Simulation summary

Calculations on the reaction NH3* → NH2* + H* on Rh(211) precovered with 1.7 hfac per nm² (1.78 nm² cell, hfac: hexafluoroacetylacetonate) with r²SCAN+rVV10//rev-vdW-DF2 (remark: the same calculation in rev-vdW-DF2 missed its lab check on clean surfaces' barriers; the layer has a lower arrangement that the search missed; the search may have missed a lower arrangement of the layer; the slab's lower magnetic state isn't used) yield an activation energy from the adsorbed reactant of 1.20 eV and a reverse barrier referenced to the products adsorbed separately of 1.20 eV.
With RPBE//rev-vdW-DF2, we obtain for Ir(cyclo-CCHCHCHCH)* → Ir* + cyclo-CCHCHCHCH* on Ir(100) (remark: an adsorbate's ring lies on the surface, and has nearly left its metal) an activation energy from the adsorbed reactant of 0.48 eV.